Computed values

We ran HSE06 ΔSCF on an O atom (bonded to 1 H at 0.98 Å, 1 Zn at 1.96 Å and 1 Ga at 1.99 Å; bonded to the added H; 1.7 Å into the amorphous InGaZnO4 from the interface) at Cu on Ga's site with added H (charge 0; spin moment 1 μB; 1.5 Å into the amorphous InGaZnO4 from the interface) in a stack of amorphous Al2O3 on amorphous InGaZnO4 (remark: atoms' shifts narrowly missed their lab check; one small model of the interface; the mean of any spin-split line; includes a wider rearrangement of the stack) and found that its O 1s BE shift (reference: mean peak position inside the amorphous InGaZnO4, defect absent) is 1.51 eV. When the O atom (of those within 4 Å) whose 1s level changes most at an O vacancy holding two H (charge 0) in amorphous gallium-zinc oxide (1:5 Ga:Zn) is calculated with HSE06 ΔSCF on r2SCAN geometries (remark: not checked against measurements; a learned potential made the glass; most sites include a lasting rearrangement of the glass), the ΔE_B(O 1s) relative to the O average in the defect-free film (mean of 8 sites) is -0.37 eV, the XPS binding-energy shift of O 1s from the oxygen average in the defect-free film (lowest value among 8 sites) is -0.99 eV, the XPS binding-energy shift of O 1s from the oxygen average in the defect-free film (highest value among 8 sites) is 0.65 eV, the 1-standard-deviation spread of the O 1s XPS chemical shift over 8 sites is 0.58 eV, the average O 1s binding energy of the 3 sites bonded to 1 Ga and 2 Zn minus the average for O in the defect-free film is -0.38 eV and the site-averaged O 1s CLS in 3-fold zinc coordination (3 sites, site BE minus mean O BE in the defect-free film) is -0.81 eV. When an O atom (neighbours Ga at 1.85 Å (which has 3 O), Ga at 1.90 Å (4 O), Ga at 1.90 Å (4 O); 1.91 Å from the defect) at an O vacancy holding one H (charge +1; as H on metal; the missing O was bonded to 3 Ga; nearest metals Ga at 1.8 Å, Ga at 1.9 Å, Ga at 2.5 Å, Zn at 3.4 Å and Zn at 3.6 Å) in amorphous gallium-zinc oxide (1:2 Ga:Zn) is calculated with HSE06 ΔSCF on r2SCAN geometries (remark: not checked against measurements; a learned potential made the glass; includes a lasting rearrangement of the glass; without the cell's charged background, about 0.2 eV higher per unit of positive charge), the O 1s core-level binding energy shift relative to the O average in the defect-free film is 1.02 eV. When an O atom (bonded to H and C; donating an H bond to O) of intact adsorbed hexafluoroacetylacetone (enol) on clean Cu2O(111) (coverage 0.81 × 10¹⁴ cm⁻²) is calculated with HSE06 ΔSCF on r2SCAN+rVV10 geometries (remark: not checked against measurements; another termination may be more stable; the surface is metastable, as it has a lower form; includes a rearrangement of the slab; at best metastable, as a reacted form is lower), the O 1s XPS binding-energy shift w.r.t. O bonded to H and C in gas-phase 1,1,1,5,5,5-hexafluoro-2,4-pentanedione (Hhfac) is -2.76 eV. We ran PBEsol ΔSCF on r2SCAN geometries on the Zr_Hf-Si_Hf associate in monoclinic hafnium(IV) oxide in P2_1/c (charge 0, atom: O with 1 Si at 1.70 Å, 1 Zr at 2.37 Å and 2 Hf at 2.43 to 2.77 Å, 1.7 Å from the defect) (remark: such values missed their lab check) and found that its O 1s binding energy shift with respect to the corresponding site in the pristine bulk is 0.25 eV and its O 1s core-level shift with respect to the site-averaged pristine bulk value is 0.49 eV. When an O atom (in C3CoO3; bonded to C, and to Ti of the surface; O-C 1.23 Å, O-surface Ti 2.11 Å) of reacted Co(CO)3(NO) (split into C3CoO3 (on Si and Ti), N (on Si and Ti) and O (on Si and Ti)) on bare (001) surface of C54-TiSi2 (coverage 0.64 × 10¹⁴ cm⁻²) is calculated with RPBE ΔSCF on r2SCAN+rVV10 geometries (remark: not checked against measurements; the thin slab distorts; the surface is metastable, as it has a lower form; other products may be lower), the ΔBE(O 1s) vs. O bonded to C in Co(CO)3(NO)(g) (adsorbate-free surface work function Φ added) is -4.33 eV. When an O atom (neighbours Ga at 1.82 Å (which has 4 O), Ga at 1.86 Å (3 O), Zn at 1.95 Å (3 O); 2.93 Å from the defect) at an O vacancy (charge 0; the missing O was bonded to 3 Ga; nearest metals Ga at 1.4 Å, Ga at 1.6 Å, Ga at 2.6 Å, Ga at 3.3 Å and Ga at 3.3 Å) in amorphous gallium-zinc oxide (5:1 Ga:Zn) is calculated with r2SCAN ΔSCF (remark: not checked against measurements; a learned potential made the glass; includes a lasting rearrangement of the glass), the O 1s core-level binding energy shift relative to the O average in the defect-free film is -0.18 eV. When an O atom (in CHO2; bonded to C, and to Ti of the surface; one of 2 alike) of reacted HCOOH (split into CHO2 (on Ti) and H (on O)) on pristine rutile TiO2(110) (coverage 0.87 × 10¹⁴ cm⁻²) is calculated with PBEsol ΔSCF on r2SCAN+rVV10 geometries (remark: not checked against measurements; other products may be lower), the ΔBE(O 1s) vs. O bonded to C in HCOOH(g) is -0.91 eV. We ran r2SCAN ΔSCF on an O atom (neighbours Ga at 1.83 Å (which has 4 O), Zn at 1.92 Å (3 O), Zn at 1.92 Å (4 O); 2.86 Å from the defect) at an O vacancy (charge 0; the missing O was bonded to 1 Ga and 2 Zn; nearest metals Ga at 1.5 Å, Zn at 1.6 Å, Zn at 1.7 Å, Zn at 3.5 Å and Zn at 3.6 Å) in amorphous gallium-zinc oxide (1:1 Ga:Zn) (remark: not checked against measurements; a learned potential made the glass) and found that its O 1s core-level binding energy shift relative to the O average in the defect-free film is -0.29 eV. When an O atom (bonded to 3 Zr at 2.07 to 2.19 Å; 1.6 Å from the defect's centre; 2.6 Å into the amorphous ZrO2 from the interface) at an O vacancy (charge +2; 4.1 Å into the amorphous ZrO2 from the interface) in a stack of amorphous ZrO2 film on amorphous Al2O3 is calculated with HSE06 ΔSCF (remark: atoms' shifts narrowly missed their lab check; one small model of the interface; includes a wider rearrangement of the stack), the O 1s binding energy shift with respect to the same atom without the defect is 0.37 eV. We ran HSE06 ΔSCF on r2SCAN+rVV10 geometries on a surface O atom (bonded to 4 La; 0.8 Å below the adsorbate-free surface's top heavy atom; one of 2 alike) beside reacted NF3 (split into NO (with O from the slab, on La and O) and 3 × F (on La)) on bare hexagonal La2O3(0001) (coverage 0.83 per nm²) (remark: its lab check passed, but had no case like this; the substrate's O line converged slowly; other products may be lower; a little less sure, as it converged slowly) and found that its E_B(O 1s) − E_B(substrate O 1s) is 0.01 eV. We ran HSE06 ΔSCF on r2SCAN geometries on an O atom (of a hydroxyl; neighbours Ga at 1.92 Å (which has 4 O), In at 2.24 Å (5 O), In at 2.27 Å (6 O); H at 1.041 Å; 1.04 Å from the defect) at interstitial H (charge -1; as a hydroxyl; nearest metals Ga at 2.3 Å, Zn at 2.5 Å, In at 2.6 Å, In at 2.8 Å and Zn at 2.8 Å) in non-crystalline In–Ga–Zn oxide with [In]:[Ga]:[Zn] = 3:1:2 (remark: a learned potential made the glass; it may ionize in a larger cell; metals trap two of the electrons, and in HSE06 such forms are almost never as stable as charge +1; without the cell's charged background, about 0.2 eV higher per unit of positive charge) and found that its O 1s core-level binding energy shift relative to the O average in the defect-free film is 1.03 eV. We ran r2SCAN ΔSCF on Se on O's site in monoclinic ZrO2 in P21/c (charge +2, on the O site with 3 Zr at 2.05 to 2.16 Å, atom: O with 1 Se at 1.92 Å and 3 Zr at 2.21 to 2.24 Å, 1.9 Å from the defect) (remark: such values missed their lab check) and found that its O 1s binding energy shift with respect to the corresponding site in the pristine bulk is 1.38 eV, its O 1s core-level shift with respect to the site-averaged pristine bulk value is 1.15 eV, its initial-state term of ΔE_B(O 1s) (defective minus perfect crystal, same site) is 1.77 eV and its screening contribution to the O 1s binding-energy shift with respect to the corresponding site in the pristine crystal is -0.39 eV. When an O atom (in C5H7CuO2; bonded to C and Cu; one of 2 alike) of the adsorbed product of the step Cu(acac)2 → Cu(acac)* + acac* on clean Ir(111) (coverage 0.98 × 10¹⁴ cm⁻²) is calculated with RPBE ΔSCF on r2SCAN+rVV10 geometries (remark: not checked against measurements; the product may have lower forms), the shift in O 1s core ionisation energy (binding energy plus adsorbate-free surface work function) relative to oxygen attached to 2 H in H2O gas is -3.59 eV. We ran LAK ΔSCF on r2SCAN geometries on an O atom (bonded to 3 Hf at 2.06 to 2.17 Å and 1 Mg at 2.28 Å; bonded to the added Mg; 4.4 Å into the monoclinic HfO2(010) from the electrode's outer plane) at Mg on Hf's site (3.2 Å into the monoclinic HfO2(010) from the electrode's outer plane) in a stack of monoclinic HfO2(010) between Mo(110) electrodes with 5.6 more O per nm² (remark: atoms' shifts narrowly missed their lab check; one small model of the interface; the shift's zero is unsure by a few tenths of an eV) and found that its oxygen 1s core-electron binding energy relative to its average between 3 and 5.5 Å from the metal in defect-free monoclinic HfO2(010) is -0.38 eV. When an O atom (of a hydroxyl; neighbours Ga at 1.82 Å (which has 4 O), Ga at 2.05 Å (6 O); H at 0.980 Å; 0.98 Å from the defect) at interstitial H (charge -1; as a hydroxyl; nearest metals Ga at 2.3 Å, Ga at 2.6 Å, In at 2.7 Å, Ga at 2.8 Å and Ga at 3.1 Å) in amorphous indium-gallium oxide (1:5 In:Ga) is calculated with LAK ΔSCF on r2SCAN geometries (remark: a learned potential made the glass; metals trap two of the electrons, and in HSE06 such forms are almost never as stable as charge +1; without the cell's charged background, about 0.2 eV higher per unit of positive charge), the O 1s core-level binding energy shift relative to the O average in the defect-free film is 1.79 eV. When the P_Si-La_Zr associate in zircon-type ZrSiO4 (charge 0, atom: O with 1 P at 1.55 Å and 2 Zr at 2.22 to 2.31 Å, 1.5 Å from the defect) is calculated with HSE06 ΔSCF on r2SCAN geometries (remark: such values missed their lab check), the O 1s XPS chemical shift relative to the defect-free host is 1.08 eV. When an O atom (neighbours Ga at 1.91 Å (which has 4 O), Ga at 1.95 Å (4 O), Ga at 2.05 Å (5 O), Ga at 2.23 Å (5 O); 2.84 Å from the defect) at an O vacancy with one H 2.1 Å away (charge -1; as H on metal; the missing O was bonded to 3 Ga; the metals nearest to the vacant site are Ga at 1.7 Å, In at 1.7 Å, Ga at 2.7 Å, Ga at 3.3 Å and Ga at 3.4 Å) in amorphous indium-gallium oxide (1:1 In:Ga) is calculated with LAK ΔSCF on r2SCAN geometries (remark: not checked against measurements; a learned potential made the glass; metals trap two of the electrons, and in HSE06 such forms are almost never as stable as charge +1; includes a lasting rearrangement of the glass; without the cell's charged background, about 0.2 eV higher per unit of positive charge), the O 1s core-level binding energy shift relative to the O average in the defect-free film is 1.27 eV. We ran r2SCAN ΔSCF on an O atom (of a hydroxyl; neighbours Ga at 2.03 Å (which has 5 O), In at 2.22 Å (6 O), In at 2.23 Å (5 O); H at 0.963 Å; 0.96 Å from the defect) at interstitial H (charge +1; as a hydroxyl; nearest metals Zn at 2.4 Å, Ga at 2.5 Å, Ga at 2.5 Å, In at 2.7 Å and In at 2.8 Å) in non-crystalline In–Ga–Zn oxide with [In]:[Ga]:[Zn] = 1:4:1 (remark: a learned potential made the glass; without the cell's charged background, about 0.2 eV higher per unit of positive charge) and found that its O 1s core-level binding energy shift relative to the O average in the defect-free film is 1.66 eV. We ran r2SCAN ΔSCF on r2SCAN+rVV10 geometries on an O atom (bonded to H, and to Si of the surface) of intact adsorbed OH on Si(100)-(2×1):H with H–Si–Si–H dimers (coverage 0.85 × 10¹⁴ cm⁻²) (remark: not checked against measurements; a bond of the surface opens) and found that its O 1s binding energy shift relative to O bonded to 2 H in gas-phase H2O is -3.06 eV, its initial-state contribution to the oxygen 1s chemical shift from oxygen with 2 bonded hydrogen neighbours in H2O vapour is 0.43 eV and its final-state component ΔE_final of the O 1s shift from O bonded to 2 H in H2O gas is -3.49 eV. We ran r2SCAN ΔSCF on r2SCAN+rVV10 geometries on an O atom (in C12H9Co2O6; bonded to C; one of 3 alike) of reacted dicobalt hexacarbonyl tert-butylacetylene (split into C12H9Co2O6 (on N and Si) and H (on N)) on clean β-Si3N4(0001) surface (coverage 0.67 × 10¹⁴ cm⁻²) (remark: not checked against measurements; the surface is metastable, as it has a lower form; other products may be lower; less sure, as electrons probably drifted into a level that the hole pulls down) and found that its core-level O 1s binding-energy shift (relative to O bonded to C in gaseous CCTBA) is -1.10 eV and its final-state (screening) part of the O 1s shift (relative to O bonded to C in gaseous CCTBA) is -1.12 eV. When an O atom (bonded to 2 H at 1.00 to 1.01 Å and 1 Al at 1.99 Å; 2.3 Å from the defect's centre; 1.0 Å into the amorphous Al2O3 from the interface) at an O dangling bond (backed by one Al) (charge -1; 1.4 Å into the amorphous Al2O3 from the interface) in a stack of amorphous Al2O3 on monolayer WSe2 is calculated with PBEsol ΔSCF on HSE06+D3(BJ) geometries (remark: atoms' shifts narrowly missed their lab check; one small model of the interface; includes a wider rearrangement of the stack; a bond of the stack has broken), the O 1s binding energy shift with respect to the same atom without the defect is 0.77 eV, the initial-state part of the defect-induced O 1s BE shift (same atom, with vs. without the defect) is 0.52 eV and the O 1s ΔBE, final-state part (with defect minus without, same atom) is 0.25 eV. We ran r2SCAN ΔSCF on an O atom (neighbours Ga at 1.86 Å (which has 4 O), Ga at 1.90 Å (3 O), Zn at 1.99 Å (4 O); 3.15 Å from the defect) at an O vacancy with one H 2.6 Å away (charge -1; as H on metal; the missing O was bonded to 1 In, 1 Ga and 2 Zn; the metals nearest to the vacant site are Ga at 1.6 Å, In at 1.7 Å, Zn at 2.2 Å, Zn at 2.3 Å and Zn at 3.6 Å) in non-crystalline In–Ga–Zn oxide with [In]:[Ga]:[Zn] = 2:1:1 (remark: not checked against measurements; a learned potential made the glass; metals trap two of the electrons, and in HSE06 such forms are almost never as stable as charge +1; without the cell's charged background, about 0.2 eV higher per unit of positive charge) and found that its O 1s core-level binding energy shift relative to the O average in the defect-free film is 0.26 eV. We ran PBEsol ΔSCF on HSE06 geometries on an O atom (bonded to 3 Al at 1.76 to 1.84 Å; 3.4 Å from the defect's centre; 2.3 Å into the amorphous Al2O3 from the interface) at a Ga dangling bond (backed by two As and one O) with added F (charge 0; 0.1 Å into the In0.5Ga0.5As from the interface) in a stack of Al2O3 on cation-terminated In0.5Ga0.5As(001) (remark: atoms' shifts narrowly missed their lab check; one small model of the interface; the alloy is an ordered stand-in) and found that its O 1s binding energy shift with respect to the same atom without the defect is -0.06 eV, its initial-state part of the defect-induced O 1s BE shift (same atom, with vs. without the defect) is -0.12 eV and its O 1s ΔBE, final-state part (with defect minus without, same atom) is 0.06 eV.